First-principles data

The (10-10) surface of Ti2Si (#194) (t_film = 3.8 Å) was studied in HSE06 (remark: doubtful: it includes the strain energy of another functional's geometry), where its surface energy γ equals 2.47 J m⁻².
The (100) surface of VO2 (#87) (t_film = 15.0 Å) was studied in LDA (remark: doubtful: it includes the strain energy of another functional's geometry), where its surface energy γ equals 0.74 J m⁻².